formula  space group  case  method  remark  initial-state ΔBE(Al 2p) vs. defect-free crystal (single atom at r = 2.8 Å from defect center) [eV]  initial-state chemical shift of the Al 2p binding energy with respect to the defect-free host, averaged over 3 atoms located 2.9 Å from the center of the defect [eV]  initial-state chemical shift of the Al 2p binding energy with respect to the defect-free host, averaged over 2 atoms located 3.3 Å from the center of the defect [eV]
alpha-Al2O3  R-3c  Nb on Al's site, charge +2  DFT-r2SCAN  such values missed their lab check, which had only other elements  1.05  0.98  0.81